First-principles data

r2SCAN+rVV10 on r2SCAN geometries run on an extra Ir atom in amorphous Zn2SiO4, charge +3, Fermi level at mid-gap, mean over cells' lowest sites (remark: not checked against measurements; a learned potential made the glass) finished: E_sol vs. bulk Ir = 2.72 eV, solution energy relative to an isolated Ir atom = -4.86 eV